Calculated properties

RPBE run on diffusion of the Cu self-interstitial along the Σ5 (310)[001] symmetric tilt grain boundary in θ-CuAl2 (remark: not checked against measurements) finished: segregation energy from the same defect in bulk CuAl2 (negative if bound) = -0.91 eV